Relaxed structures from a DFT study of these cases:
- tricarbonyl(trimethylenemethane)ruthenium adsorbed on a full inhibitor layer of dichlorodimethylsilane (bound by SiMe2Cl2 → SiC2H6Cl* + Cl*; 1.7 per nm²) on bare TiN(100)
- the reaction Ru(tmm)(CO)3 → Ru(tmm)(CO)2* + CO* (Ru(tmm)(CO)3 = tricarbonyl(trimethylenemethane)ruthenium) at a full inhibitor layer of dichlorodimethylsilane (bound by SiMe2Cl2 → SiC2H6Cl* + Cl*; 1.7 per nm²) on bare TiN(100)
- tricarbonyl(trimethylenemethane)ruthenium adsorbed on a full inhibitor layer of dichlorodimethylsilane (bound by SiMe2Cl2 → SiC2H6Cl* + Cl*; 1.7 per nm²), less one molecule per cell, on bare TiN(100)
- the reaction Ru(tmm)(CO)3 → Ru(tmm)(CO)2* + CO* (Ru(tmm)(CO)3 = tricarbonyl(trimethylenemethane)ruthenium) at a full inhibitor layer of dichlorodimethylsilane (bound by SiMe2Cl2 → SiC2H6Cl* + Cl*; 1.7 per nm²), less one molecule per cell, on bare TiN(100)

They can include metastable forms and reference structures, such as a clean host or a free molecule. Learned potentials proposed many of the starting structures, and made any amorphous part.

A slab (C11Cl4H18N80O3RuSi2Ti80), relaxed in r2SCAN+rVV10 with the first 80 atoms held:
199
Lattice="13.3585 0 0 0 13.3585 0 0 0 25" pbc="T T F"
N 0 0 6
N 6.679 0 6
Ti 4.676 0.668 6
Ti 11.355 0.668 6
N 2.672 1.336 6
N 9.351 1.336 6
Ti 0.668 2.004 6
Ti 7.347 2.004 6
N 5.343 2.672 6
N 12.023 2.672 6
Ti 3.34 3.34 6
Ti 10.019 3.34 6
N 1.336 4.008 6
N 8.015 4.008 6
Ti 6.011 4.676 6
Ti 12.691 4.676 6
N 4.008 5.343 6
N 10.687 5.343 6
Ti 2.004 6.011 6
Ti 8.683 6.011 6
N 0 6.679 6
N 6.679 6.679 6
Ti 4.676 7.347 6
Ti 11.355 7.347 6
N 2.672 8.015 6
N 9.351 8.015 6
Ti 0.668 8.683 6
Ti 7.347 8.683 6
N 5.343 9.351 6
N 12.023 9.351 6
Ti 3.34 10.019 6
Ti 10.019 10.019 6
N 1.336 10.687 6
N 8.015 10.687 6
Ti 6.011 11.355 6
Ti 12.691 11.355 6
N 4.008 12.023 6
N 10.687 12.023 6
Ti 2.004 12.691 6
Ti 8.683 12.691 6
Ti 0 0 8.112
Ti 6.679 0 8.112
N 4.676 0.668 8.112
N 11.355 0.668 8.112
Ti 2.672 1.336 8.112
Ti 9.351 1.336 8.112
N 0.668 2.004 8.112
N 7.347 2.004 8.112
Ti 5.343 2.672 8.112
Ti 12.023 2.672 8.112
N 3.34 3.34 8.112
N 10.019 3.34 8.112
Ti 1.336 4.008 8.112
Ti 8.015 4.008 8.112
N 6.011 4.676 8.112
N 12.691 4.676 8.112
Ti 4.008 5.343 8.112
Ti 10.687 5.343 8.112
N 2.004 6.011 8.112
N 8.683 6.011 8.112
Ti 0 6.679 8.112
Ti 6.679 6.679 8.112
N 4.676 7.347 8.112
N 11.355 7.347 8.112
Ti 2.672 8.015 8.112
Ti 9.351 8.015 8.112
N 0.668 8.683 8.112
N 7.347 8.683 8.112
Ti 5.343 9.351 8.112
Ti 12.023 9.351 8.112
N 3.34 10.019 8.112
N 10.019 10.019 8.112
Ti 1.336 10.687 8.112
Ti 8.015 10.687 8.112
N 6.011 11.355 8.112
N 12.691 11.355 8.112
Ti 4.008 12.023 8.112
Ti 10.687 12.023 8.112
N 2.004 12.691 8.112
N 8.683 12.691 8.112
N 0.003 0 10.239
Ti 4.672 0.652 10.224
Ti 11.346 0.679 10.225
N 2.667 1.341 10.24
N 9.345 1.331 10.244
Ti 0.647 2.015 10.224
Ti 7.344 2.013 10.242
N 5.336 2.67 10.235
Ti 3.344 3.344 10.184
Ti 10.033 3.327 10.218
N 1.34 4.003 10.245
N 8.017 4.012 10.239
Ti 5.995 4.678 10.233
Ti 12.69 4.655 10.218
N 4.006 5.34 10.246
N 10.688 5.341 10.235
Ti 2.016 5.998 10.229
Ti 8.682 6.008 10.22
N 0 6.676 10.237
N 6.682 6.683 10.234
Ti 4.67 7.338 10.228
Ti 11.348 7.351 10.211
N 2.672 8.022 10.235
N 9.352 8.014 10.237
Ti 0.674 8.687 10.209
Ti 7.357 8.691 10.236
N 5.345 9.347 10.242
N 12.027 9.35 10.232
Ti 3.354 10.039 10.212
Ti 10.02 10.025 10.232
N 1.335 10.689 10.238
N 8.013 10.695 10.244
Ti 5.992 11.356 10.226
Ti 12.67 11.362 10.226
N 10.683 12.03 10.244
Ti 2.027 12.683 10.212
Ti 8.694 12.684 10.17
N 6.689 13.354 10.242
N 12.019 2.669 10.265
N 4.009 12.021 10.263
Ti 6.592 0.011 12.228
Ti 13.348 0.024 12.228
Ti 2.647 1.234 12.224
Ti 9.365 1.429 12.243
Ti 5.436 2.657 12.239
Ti 1.238 4.028 12.237
Ti 10.698 5.321 12.229
Ti 0.002 6.697 12.22
Ti 6.705 6.69 12.228
Ti 2.648 8.028 12.222
Ti 12.033 9.333 12.221
Ti 7.984 10.597 12.242
Ti 1.333 10.704 12.232
N 4.675 0.677 12.34
N 11.344 0.659 12.335
N 10 3.349 12.337
Ti 8.001 4.032 12.255
N 12.696 4.691 12.349
Ti 4.036 5.453 12.287
Ti 9.385 8.009 12.252
Ti 5.317 9.339 12.259
N 3.328 10.005 12.343
N 6.022 11.347 12.347
Ti 10.8 11.982 12.286
N 1.987 12.692 12.346
N 0.681 1.998 12.358
N 7.351 1.999 12.39
Ti 12.022 2.649 12.433
N 6.009 4.687 12.365
N 1.991 6.014 12.365
N 8.699 6.017 12.369
N 11.37 7.342 12.358
N 4.67 7.355 12.36
N 0.669 8.683 12.377
N 7.357 8.681 12.389
N 10.024 10.017 12.355
N 12.708 11.349 12.373
Ti 4.02 11.998 12.429
N 3.327 3.32 12.74
N 8.665 12.691 12.771
Si 3.5 3.314 14.449
Si 8.773 12.603 14.484
H 5.961 2.631 14.557
Cl 11.876 2.715 14.827
O 7.79 4.298 14.79
O 9.74 8.173 14.783
O 5.345 8.803 14.84
H 7.874 10.283 14.752
Cl 4.005 12.101 14.842
H 9.307 1.621 15.032
Cl 3.847 5.356 15.008
Cl 10.767 11.989 14.963
H 4.842 1.346 15.087
C 5.018 2.427 15.08
H 1.09 3.252 15.163
C 7.714 11.262 15.225
H 6.646 11.496 15.16
H 7.581 1.257 15.285
H 1.868 1.684 15.278
C 7.534 5.311 15.276
C 6.07 8.039 15.297
C 8.594 0.861 15.377
C 2.031 2.758 15.421
C 8.849 7.721 15.358
H 5.19 2.758 16.109
Ru 7.358 6.959 16.234
H 7.983 11.13 16.278
H 8.811 0.704 16.438
H 2.218 2.922 16.486
H 5.887 5.176 17.919
C 5.97 6.254 17.865
H 5.042 6.808 17.907
C 7.272 8.281 18.04
H 8.351 5.059 18.117
C 8.375 6.14 18.052
H 6.378 8.889 18.095
H 8.207 8.786 18.246
H 9.33 6.607 18.256
C 7.176 6.878 18.307

A slab (C11Cl4H18N80O3RuSi2Ti80), relaxed in r2SCAN+rVV10 with the first 80 atoms held:
199
Lattice="13.3585 0 0 0 13.3585 0 0 0 25" pbc="T T F"
N 0 0 6
N 6.679 0 6
Ti 4.676 0.668 6
Ti 11.355 0.668 6
N 2.672 1.336 6
N 9.351 1.336 6
Ti 0.668 2.004 6
Ti 7.347 2.004 6
N 5.343 2.672 6
N 12.023 2.672 6
Ti 3.34 3.34 6
Ti 10.019 3.34 6
N 1.336 4.008 6
N 8.015 4.008 6
Ti 6.011 4.676 6
Ti 12.691 4.676 6
N 4.008 5.343 6
N 10.687 5.343 6
Ti 2.004 6.011 6
Ti 8.683 6.011 6
N 0 6.679 6
N 6.679 6.679 6
Ti 4.676 7.347 6
Ti 11.355 7.347 6
N 2.672 8.015 6
N 9.351 8.015 6
Ti 0.668 8.683 6
Ti 7.347 8.683 6
N 5.343 9.351 6
N 12.023 9.351 6
Ti 3.34 10.019 6
Ti 10.019 10.019 6
N 1.336 10.687 6
N 8.015 10.687 6
Ti 6.011 11.355 6
Ti 12.691 11.355 6
N 4.008 12.023 6
N 10.687 12.023 6
Ti 2.004 12.691 6
Ti 8.683 12.691 6
Ti 0 0 8.112
Ti 6.679 0 8.112
N 4.676 0.668 8.112
N 11.355 0.668 8.112
Ti 2.672 1.336 8.112
Ti 9.351 1.336 8.112
N 0.668 2.004 8.112
N 7.347 2.004 8.112
Ti 5.343 2.672 8.112
Ti 12.023 2.672 8.112
N 3.34 3.34 8.112
N 10.019 3.34 8.112
Ti 1.336 4.008 8.112
Ti 8.015 4.008 8.112
N 6.011 4.676 8.112
N 12.691 4.676 8.112
Ti 4.008 5.343 8.112
Ti 10.687 5.343 8.112
N 2.004 6.011 8.112
N 8.683 6.011 8.112
Ti 0 6.679 8.112
Ti 6.679 6.679 8.112
N 4.676 7.347 8.112
N 11.355 7.347 8.112
Ti 2.672 8.015 8.112
Ti 9.351 8.015 8.112
N 0.668 8.683 8.112
N 7.347 8.683 8.112
Ti 5.343 9.351 8.112
Ti 12.023 9.351 8.112
N 3.34 10.019 8.112
N 10.019 10.019 8.112
Ti 1.336 10.687 8.112
Ti 8.015 10.687 8.112
N 6.011 11.355 8.112
N 12.691 11.355 8.112
Ti 4.008 12.023 8.112
Ti 10.687 12.023 8.112
N 2.004 12.691 8.112
N 8.683 12.691 8.112
N 0.004 0 10.238
N 6.689 -0.001 10.24
Ti 4.671 0.655 10.224
Ti 11.347 0.676 10.215
N 2.669 1.342 10.241
N 9.346 1.331 10.243
Ti 0.652 2.014 10.223
Ti 7.345 2.013 10.243
N 5.338 2.671 10.237
Ti 3.346 3.349 10.19
Ti 10.034 3.329 10.219
N 1.339 4.003 10.247
N 8.018 4.012 10.24
Ti 5.999 4.675 10.235
Ti 12.69 4.657 10.228
N 4.007 5.34 10.244
N 10.688 5.342 10.239
Ti 2.016 5.997 10.231
Ti 8.684 6.007 10.221
N 6.681 6.683 10.238
N 13.356 6.676 10.239
Ti 4.663 7.331 10.227
Ti 11.342 7.352 10.219
N 2.671 8.022 10.235
N 9.35 8.012 10.234
Ti 0.674 8.682 10.211
Ti 7.365 8.692 10.229
N 5.344 9.347 10.237
N 12.027 9.349 10.234
Ti 3.346 10.042 10.204
Ti 10.017 10.022 10.228
N 1.332 10.689 10.237
N 8.011 10.693 10.237
Ti 5.993 11.365 10.215
Ti 12.671 11.36 10.226
N 10.684 12.026 10.241
Ti 2.028 12.685 10.211
Ti 8.694 12.68 10.184
N 12.021 2.668 10.26
N 4.008 12.022 10.26
Ti 6.593 0.013 12.225
Ti 13.348 0.022 12.226
Ti 2.65 1.236 12.227
Ti 9.368 1.422 12.239
Ti 5.438 2.66 12.242
Ti 1.24 4.025 12.242
Ti 10.701 5.328 12.235
Ti 0.003 6.696 12.223
Ti 6.698 6.692 12.227
Ti 2.651 8.03 12.223
Ti 5.321 9.345 12.226
Ti 12.029 9.331 12.223
Ti 7.979 10.599 12.237
Ti 1.331 10.705 12.231
N 11.342 0.647 12.311
N 4.676 0.678 12.341
N 10.01 3.346 12.336
Ti 8.008 4.028 12.265
Ti 4.039 5.458 12.291
Ti 9.367 8.015 12.263
N 3.329 10.007 12.337
N 10.02 10.018 12.346
N 6.018 11.348 12.334
Ti 10.798 11.983 12.282
N 1.989 12.693 12.344
N 0.686 1.997 12.353
N 7.355 1.997 12.389
Ti 12.024 2.639 12.405
N 6.015 4.686 12.375
N 12.694 4.684 12.377
N 1.992 6.016 12.368
N 8.691 6.017 12.37
N 11.364 7.345 12.376
N 4.672 7.367 12.377
N 0.668 8.684 12.381
N 7.34 8.684 12.379
N 12.707 11.348 12.372
Ti 4.021 11.997 12.425
N 3.332 3.327 12.746
N 8.665 12.689 12.757
Si 3.513 3.366 14.456
Si 8.747 12.536 14.47
H 5.956 2.686 14.596
O 8.268 4.021 14.731
O 9.31 8.223 14.65
H 7.783 10.196 14.653
Cl 11.89 2.425 14.821
Cl 4.017 12.069 14.833
Cl 3.941 5.402 14.982
Cl 10.749 11.953 14.955
H 4.844 1.37 15.074
H 9.273 1.503 15.138
C 5.007 2.452 15.098
H 1.104 3.452 15.139
H 12.158 4.867 15.186
C 7.688 11.166 15.158
H 6.63 11.447 15.15
H 7.528 1.174 15.279
H 1.776 1.845 15.313
H 12.315 6.713 15.319
C 8.525 0.754 15.419
C 2.008 2.909 15.428
C 8.931 4.675 15.412
C 9.463 7.372 15.416
C 11.973 5.776 15.747
H 5.158 2.758 16.138
H 7.995 10.985 16.193
H 8.669 0.551 16.484
H 2.185 3.101 16.49
Ru 9.867 5.907 16.523
H 11.381 3.58 17.133
C 11.84 5.698 17.171
H 11.769 7.856 17.396
C 11.217 4.51 17.662
C 8.464 6.046 17.833
C 11.422 6.912 17.798
O 7.658 6.153 18.635
H 10.98 4.451 18.718
H 11.185 6.901 18.855

A slab (C4Cl4H12N80Si2Ti80), relaxed in r2SCAN+rVV10 with the first 80 atoms held:
182
Lattice="13.3585 0 0 0 13.3585 0 0 0 25" pbc="T T F"
N 0 0 6
N 6.679 0 6
Ti 4.676 0.668 6
Ti 11.355 0.668 6
N 2.672 1.336 6
N 9.351 1.336 6
Ti 0.668 2.004 6
Ti 7.347 2.004 6
N 5.343 2.672 6
N 12.023 2.672 6
Ti 3.34 3.34 6
Ti 10.019 3.34 6
N 1.336 4.008 6
N 8.015 4.008 6
Ti 6.011 4.676 6
Ti 12.691 4.676 6
N 4.008 5.343 6
N 10.687 5.343 6
Ti 2.004 6.011 6
Ti 8.683 6.011 6
N 0 6.679 6
N 6.679 6.679 6
Ti 4.676 7.347 6
Ti 11.355 7.347 6
N 2.672 8.015 6
N 9.351 8.015 6
Ti 0.668 8.683 6
Ti 7.347 8.683 6
N 5.343 9.351 6
N 12.023 9.351 6
Ti 3.34 10.019 6
Ti 10.019 10.019 6
N 1.336 10.687 6
N 8.015 10.687 6
Ti 6.011 11.355 6
Ti 12.691 11.355 6
N 4.008 12.023 6
N 10.687 12.023 6
Ti 2.004 12.691 6
Ti 8.683 12.691 6
Ti 0 0 8.112
Ti 6.679 0 8.112
N 4.676 0.668 8.112
N 11.355 0.668 8.112
Ti 2.672 1.336 8.112
Ti 9.351 1.336 8.112
N 0.668 2.004 8.112
N 7.347 2.004 8.112
Ti 5.343 2.672 8.112
Ti 12.023 2.672 8.112
N 3.34 3.34 8.112
N 10.019 3.34 8.112
Ti 1.336 4.008 8.112
Ti 8.015 4.008 8.112
N 6.011 4.676 8.112
N 12.691 4.676 8.112
Ti 4.008 5.343 8.112
Ti 10.687 5.343 8.112
N 2.004 6.011 8.112
N 8.683 6.011 8.112
Ti 0 6.679 8.112
Ti 6.679 6.679 8.112
N 4.676 7.347 8.112
N 11.355 7.347 8.112
Ti 2.672 8.015 8.112
Ti 9.351 8.015 8.112
N 0.668 8.683 8.112
N 7.347 8.683 8.112
Ti 5.343 9.351 8.112
Ti 12.023 9.351 8.112
N 3.34 10.019 8.112
N 10.019 10.019 8.112
Ti 1.336 10.687 8.112
Ti 8.015 10.687 8.112
N 6.011 11.355 8.112
N 12.691 11.355 8.112
Ti 4.008 12.023 8.112
Ti 10.687 12.023 8.112
N 2.004 12.691 8.112
N 8.683 12.691 8.112
N 0.004 0 10.241
Ti 4.671 0.654 10.224
Ti 11.346 0.675 10.222
N 2.668 1.342 10.242
N 9.347 1.33 10.244
Ti 0.649 2.015 10.224
Ti 7.342 2.004 10.239
N 5.336 2.671 10.236
Ti 3.345 3.348 10.188
Ti 10.043 3.324 10.211
N 1.339 4.003 10.247
N 8.017 4.01 10.235
Ti 5.987 4.679 10.227
Ti 12.69 4.656 10.22
N 4.003 5.34 10.244
N 10.687 5.341 10.236
Ti 2.016 5.997 10.233
Ti 8.683 6.008 10.205
N 0.001 6.676 10.239
N 6.679 6.683 10.237
Ti 4.664 7.333 10.227
Ti 11.353 7.349 10.211
N 2.671 8.023 10.237
N 9.352 8.013 10.236
Ti 0.674 8.685 10.21
Ti 7.356 8.695 10.227
N 5.343 9.348 10.239
N 12.027 9.349 10.236
Ti 3.348 10.042 10.206
Ti 10.021 10.029 10.232
N 1.333 10.689 10.238
N 8.013 10.693 10.243
Ti 5.997 11.365 10.218
Ti 12.671 11.36 10.228
N 10.685 12.028 10.243
Ti 2.028 12.685 10.212
Ti 8.696 12.68 10.184
N 6.689 13.355 10.241
N 12.023 2.667 10.264
N 4.009 12.022 10.261
Ti 6.594 0.013 12.227
Ti 13.349 0.025 12.229
Ti 2.652 1.238 12.228
Ti 9.367 1.427 12.241
Ti 5.439 2.66 12.241
Ti 1.239 4.025 12.242
Ti 8.007 4.035 12.219
Ti 10.699 5.322 12.232
Ti 0.001 6.697 12.225
Ti 6.7 6.691 12.229
Ti 2.65 8.031 12.225
Ti 9.368 7.999 12.226
Ti 5.324 9.342 12.23
Ti 12.028 9.329 12.227
Ti 7.984 10.59 12.247
Ti 1.331 10.706 12.232
N 4.677 0.678 12.34
N 11.345 0.657 12.329
N 9.997 3.351 12.334
Ti 4.039 5.458 12.293
N 3.331 10.007 12.338
N 6.022 11.346 12.335
Ti 10.8 11.982 12.288
N 1.99 12.693 12.346
N 0.683 1.999 12.358
N 7.356 2.004 12.391
Ti 12.022 2.647 12.44
N 6.019 4.685 12.372
N 12.694 4.69 12.352
N 1.991 6.016 12.366
N 8.691 6.011 12.373
N 11.358 7.342 12.376
N 4.673 7.367 12.378
N 0.668 8.684 12.378
N 7.351 8.676 12.395
N 10.021 10.005 12.37
N 12.708 11.348 12.372
Ti 4.022 11.996 12.43
N 3.335 3.326 12.742
N 8.667 12.689 12.754
Si 3.515 3.361 14.456
Si 8.764 12.557 14.47
H 5.967 2.711 14.597
H 7.914 10.188 14.697
Cl 11.876 2.668 14.816
Cl 4.039 12.07 14.829
Cl 10.774 12.004 14.947
Cl 3.926 5.399 14.975
H 4.871 1.376 15.061
H 9.244 1.558 15.086
C 5.019 2.459 15.093
H 1.105 3.411 15.146
H 6.674 11.386 15.131
C 7.745 11.165 15.173
H 7.512 1.175 15.27
H 1.806 1.813 15.305
C 8.525 0.788 15.393
C 2.019 2.88 15.426
H 5.161 2.759 16.136
H 8.031 11.026 16.22
H 8.698 0.612 16.458
H 2.198 3.066 16.488

A slab (C11Cl4H18N80O3RuSi2Ti80), relaxed in r2SCAN+rVV10 with the first 80 atoms held:
199
Lattice="13.3585 0 0 0 13.3585 0 0 0 25" pbc="T T F"
N 0 0 6
N 6.679 0 6
Ti 4.676 0.668 6
Ti 11.355 0.668 6
N 2.672 1.336 6
N 9.351 1.336 6
Ti 0.668 2.004 6
Ti 7.347 2.004 6
N 5.343 2.672 6
N 12.023 2.672 6
Ti 3.34 3.34 6
Ti 10.019 3.34 6
N 1.336 4.008 6
N 8.015 4.008 6
Ti 6.011 4.676 6
Ti 12.691 4.676 6
N 4.008 5.343 6
N 10.687 5.343 6
Ti 2.004 6.011 6
Ti 8.683 6.011 6
N 0 6.679 6
N 6.679 6.679 6
Ti 4.676 7.347 6
Ti 11.355 7.347 6
N 2.672 8.015 6
N 9.351 8.015 6
Ti 0.668 8.683 6
Ti 7.347 8.683 6
N 5.343 9.351 6
N 12.023 9.351 6
Ti 3.34 10.019 6
Ti 10.019 10.019 6
N 1.336 10.687 6
N 8.015 10.687 6
Ti 6.011 11.355 6
Ti 12.691 11.355 6
N 4.008 12.023 6
N 10.687 12.023 6
Ti 2.004 12.691 6
Ti 8.683 12.691 6
Ti 0 0 8.112
Ti 6.679 0 8.112
N 4.676 0.668 8.112
N 11.355 0.668 8.112
Ti 2.672 1.336 8.112
Ti 9.351 1.336 8.112
N 0.668 2.004 8.112
N 7.347 2.004 8.112
Ti 5.343 2.672 8.112
Ti 12.023 2.672 8.112
N 3.34 3.34 8.112
N 10.019 3.34 8.112
Ti 1.336 4.008 8.112
Ti 8.015 4.008 8.112
N 6.011 4.676 8.112
N 12.691 4.676 8.112
Ti 4.008 5.343 8.112
Ti 10.687 5.343 8.112
N 2.004 6.011 8.112
N 8.683 6.011 8.112
Ti 0 6.679 8.112
Ti 6.679 6.679 8.112
N 4.676 7.347 8.112
N 11.355 7.347 8.112
Ti 2.672 8.015 8.112
Ti 9.351 8.015 8.112
N 0.668 8.683 8.112
N 7.347 8.683 8.112
Ti 5.343 9.351 8.112
Ti 12.023 9.351 8.112
N 3.34 10.019 8.112
N 10.019 10.019 8.112
Ti 1.336 10.687 8.112
Ti 8.015 10.687 8.112
N 6.011 11.355 8.112
N 12.691 11.355 8.112
Ti 4.008 12.023 8.112
Ti 10.687 12.023 8.112
N 2.004 12.691 8.112
N 8.683 12.691 8.112
N 0.002 -0.001 10.236
Ti 4.668 0.651 10.223
Ti 11.349 0.686 10.205
N 2.669 1.341 10.239
N 9.344 1.33 10.242
Ti 0.655 2.013 10.214
Ti 7.346 2.027 10.244
N 5.339 2.673 10.242
Ti 3.35 3.35 10.187
Ti 10.015 3.34 10.238
N 1.339 4.003 10.243
N 8.015 4.016 10.241
Ti 12.68 4.655 10.227
Ti 2.016 5.998 10.221
N 13.356 6.676 10.239
Ti 4.675 7.325 10.234
Ti 11.334 7.351 10.211
N 2.673 8.021 10.235
N 9.354 8.012 10.212
Ti 0.669 8.686 10.211
Ti 7.37 8.679 10.22
N 5.343 9.345 10.233
N 12.023 9.35 10.242
Ti 3.34 10.045 10.202
Ti 10.011 10.01 10.244
N 1.328 10.69 10.237
N 8.011 10.691 10.235
Ti 5.995 11.359 10.211
Ti 12.669 11.362 10.229
N 10.68 12.027 10.25
Ti 2.025 12.681 10.213
Ti 8.693 12.683 10.161
N 6.687 13.357 10.239
N 12.021 2.669 10.26
Ti 6.019 4.679 10.266
N 4.013 5.338 10.251
N 10.681 5.344 10.258
Ti 8.677 6.003 10.251
N 6.685 6.681 10.262
N 4.007 12.021 10.258
Ti 6.592 0.011 12.223
Ti 13.343 0.021 12.223
Ti 2.65 1.231 12.222
Ti 9.377 1.392 12.236
Ti 5.425 2.656 12.248
Ti 1.236 4.027 12.234
Ti 0.009 6.703 12.221
Ti 2.652 8.029 12.221
Ti 5.313 9.35 12.217
Ti 12.028 9.343 12.24
Ti 7.982 10.595 12.24
Ti 1.326 10.705 12.234
N 11.345 0.65 12.296
N 4.67 0.674 12.34
N 0.69 1.994 12.326
N 10.048 3.326 12.321
Ti 10.723 5.319 12.274
Ti 4.035 5.45 12.297
Ti 6.676 6.714 12.301
N 11.384 7.339 12.314
Ti 9.376 8.009 12.297
N 7.34 8.7 12.324
N 3.325 10.009 12.332
N 10.025 10.048 12.335
N 6.016 11.343 12.323
Ti 10.787 11.983 12.298
N 7.337 1.965 12.356
Ti 8.009 3.988 12.369
N 6 4.685 12.405
N 12.7 4.684 12.374
N 1.989 6.015 12.353
N 8.695 6.028 12.43
N 4.66 7.372 12.384
N 0.669 8.683 12.377
N 12.701 11.353 12.384
Ti 4.023 11.993 12.429
N 1.988 12.691 12.351
Ti 12.026 2.634 12.451
N 3.316 3.318 12.729
N 8.642 12.699 12.786
Si 3.485 3.306 14.445
C 8.554 3.401 14.369
H 8.139 9.822 14.417
C 9.927 8.152 14.491
Si 8.618 12.375 14.483
H 5.967 2.702 14.552
H 5.841 6.857 14.613
Ru 8.83 6.501 14.666
Cl 12.032 2.431 14.785
Cl 4.101 12.031 14.828
H 7.327 1.063 15.044
Cl 3.74 5.349 15.012
C 6.723 7.337 15.031
C 7.871 10.73 14.966
H 6.783 10.83 15.017
Cl 10.665 12.233 15.003
H 4.884 1.371 15.05
C 5.025 2.456 15.062
H 6.68 8.417 15.069
O 10.648 8.845 15.104
H 1.895 1.611 15.241
H 1.093 3.171 15.187
C 10.458 5.736 15.238
O 8.997 2.862 15.276
C 2.044 2.684 15.412
H 6.64 4.732 15.438
C 7.756 0.229 15.594
O 11.401 5.427 15.82
C 7.428 5.237 15.98
H 8.246 10.554 15.98
H 5.181 2.769 16.099
C 7.348 6.645 16.118
H 6.938 13.068 16.098
H 8.431 0.645 16.342
H 2.248 2.819 16.478
H 7.967 4.66 16.72
C 8.498 7.259 16.693
H 8.553 8.338 16.752
H 9.055 6.717 17.448
